DFT results

Q: What does r²SCAN ΔSCF on r²SCAN+rVV10 geometries give for a C atom (bonded to 3 H and Al) of intact adsorbed AlMe2Cl on bare W(110) (coverage 0.88 per nm²) (remark: its lab check passed, but had no case like this; at best metastable, as a reacted form is lower)?
A: The C 1s core-level binding energy relative to EF (calibrated against one experimental peak) is 283.10 eV.

Task: estimate the PBEsol ΔSCF on r²SCAN+rVV10 geometries result for a C atom (bonded to 2 H, N and C; C-N 1.47 Å, C-C 1.52 Å) of intact adsorbed Hf(NEtMe)4 on Ru(0001)-(2×2) with 0.25 ML of O in hcp sites (surface concentration Γ = 0.57 nm⁻²) (remark: its lab check passed, but had no case like this).
Answer: C 1s core-level binding energy relative to EF (calibrated against one experimental peak) 285.40 eV